Co₃Pd in C2/m; MACE-MPA-0 (machine-learned potential); arithmetic mean of the Voigt and Reuss shear moduli: 93.07 GPa; Hill-averaged Young's modulus: 238.1 GPa; VRH Poisson's ratio: 0.279; longitudinal wave velocity of the polycrystalline aggregate: 5.625 km/s; transverse elastic wave velocity in the polycrystal: 3.114 km/s; θD^el: 448.1 K